Simulation summary

Calculations on one Cs atom on free-standing monolayer 1H-WS2 with a vacancy of one W and all its six S neighbours with HSE06+rVV10 on r²SCAN+rVV10 geometries (remark: not checked against measurements; the empty opening is metastable; leaving the opening costs more) yield a penetration barrier through the sheet from the landing site of 1.70 eV.

Calculations on CH3CH(CH3)OH* → CH3CH(CH3)O* + H* on Ru(0001) precovered with 1.3 hfac nm⁻² (1.59 nm² cell, hfac: hexafluoroacetylacetonate) with RPBE//rev-vdW-DF2 (remark: the barrier may be too high, as the path starts above the reactants' lowest state; the clean surface's cell may differ in width) yield a ΔE_a,app (covered − clean), with gas-phase reference states of 0.07 eV.

Calculations on the gas-phase reaction Hf(NHMe)(OMe)3 → Hf(OMe)3 + NHMe with PBE0-D3(BJ) (remark: not checked against measurements) yield a reaction entropy change at 298 K, 1 bar of 176 J/(mol K).

With r²SCAN+rVV10//rev-vdW-DF2, we obtain for SiHI2 adsorbed on Si-terminated tetragonal WSi2(112) precovered with 14.5 F per nm² (1.24 nm² cell) (remark: the same calculation in rev-vdW-DF2 missed its lab check on clean surfaces; the surface itself rearranges; the layer rearranges into a higher form than its reference, and a lower one may exist; an adsorbed state may be short-lived; the layer has a lower arrangement that the search missed; may include a further rebuilding of the surface) an adsorption energy difference from the bare surface (positive if weaker) of 0.40 eV.

With PBEsol on rescaled r²SCAN geometries, we obtain for a free-standing 0.93 nm thick (010) film of RhSi (space group Pnma) (6 atomic layers, 300 K, current along [001]) (remark: not checked against measurements) a ballistic conductance per unit width of 2.31 G₀/nm, a ballistic conductance per unit cross-sectional area of 0.194 ×10¹⁵ S/m², a (G_bal/A)/(G_bal/A)_bulk of 0.808 and a σ/σ_bulk in the constant relaxation time approximation with τ = τ_bulk of 0.439.

Calculations on a C atom (bonded to N and 2 C; C-N 1.35 Å, C-C 1.40 to 1.41 Å) of intact adsorbed benzotriazole on hydroxylated monoclinic ZrO2(-111), with 4.5 bridging OH per nm² (coverage 0.75 per nm²) with PBEsol ΔSCF on r²SCAN+rVV10 geometries (remark: its lab check passed, but had no case like this; at best metastable, as a reacted form is lower; a bond of the surface opens) yield a C 1s core ionization energy (relative to the vacuum level of the surface with no adsorbate, calibrated using one experimental peak) of 290.98 eV.

With r2SCAN, we obtain for PtAl2 (space group Fm-3m) (fluorite-type structure, under a constant hydrostatic tension of 2 GPa, in shear on (001) along [110], other stresses relaxed, stress and strain counted from the hydrostatic state) (remark: past the first instability in r2SCAN) a τ_true(γ = 14%) of 6.46 GPa, a τ_true(γ = 17.5%) of 7.56 GPa, a τ_true(γ = 21%) of 8.43 GPa, a τ_true(γ = 24.5%) of 9.54 GPa, a τ_true(γ = 28%) of 10.5 GPa and a τ_true(γ = 31.5%) of 11.6 GPa.

Calculations on a single Al atom adsorbed at the B step edge (triangular microfacet) of Ag(111) with transition-state theory on RPBE with r²SCAN+rVV10's prefactor (remark: the same calculation in r2SCAN+rVV10 missed its lab check on barriers; the adatom is metastable, as it's lower once it enters or rearranges the surface; only a scale, as the barrier is under 3 kT) yield a terrace site-to-site jump frequency per path at 25 °C of 1e+12 s⁻¹, a terrace site-to-site jump frequency per path at 100 °C of 1.2e+12 s⁻¹, a terrace site-to-site jump frequency per path at 250 °C of 1.5e+12 s⁻¹ and a terrace site-to-site jump frequency per path at 400 °C of 1.7e+12 s⁻¹.

With ωB97M-V/SMD//B3LYP-D4, we obtain for aqueous-phase Ge–O bond scission in the cluster model Ge(GeH3)(OH)2–OGeH3 of native GeOx, etchant H3PO4 (3 further explicit waters, etchant at 1 mol/L, associative path) (remark: this method missed its lab check; no saddle was found, so a constrained structure stands in for it) an electronic energy change from the isolated reactants to transition state 2 (Ge-O bond dissociation) of -44.9 kJ/mol.

With r²SCAN+rVV10, we obtain for the etch step (*O)SiF3 + H(g) → *O• + SiHF3(g) (H• breaking the last Si-O back bond, from the Si side; once the site has reacted with 2 HF) on amorphous SiO2 (4.1 F nm⁻²) (at a site where one Si atom starts bonded to F at 1.56, F at 1.57, F at 1.57, O at 1.60 Å, 1.45 nm² cell) (remark: not checked against measurements; one patch of a glass that a learned potential made; one site of one small amorphous model; other bonds change too; the surface is metastable, as it has a lower form) a reaction energy from the separated reactants to the separated products of 2.22 eV, a ΔE_rxn (separated reactants → adsorbed products, before desorption) of 1.66 eV and a reaction energy of the product desorption step of 0.55 eV.

With DD-RSH-CAM, we obtain for an interstitial As atom in inverse spinel Zn2SnO4 (space group P4122, #91) (remark: a lower state may be missing; the guest may have taken a host atom's site; an unsure finite-size correction; the host's gap may be too wide; this method missed its lab check) a (3+/5+) level relative to the valence band maximum of 2.83 eV and a (3+/5+) level's depth below the conduction band minimum of 1.95 eV.

Calculations on Cl_Cu at the Al-terminated θ-CuAl2(001)/O-terminated α-quartz SiO2(0001) coincidence interface (substituting for Cu 1.3 Å from the interface plane, one solute atom per 1.08 nm², matched at 3:5 surface cells, rotated by 15°, SiO2 strained by 3.5% and -0.4%) with r2SCAN (remark: not checked against measurements; an idealized interface, with no sites tried inside the SiO2; the partner has distorted; a lower structure may exist; the solute relaxes over 1 Å off that site) yield a segregation energy from its most stable form, off the lattice sites beside an empty Cu site, in bulk CuAl2 (negative if bound) of -1.92 eV.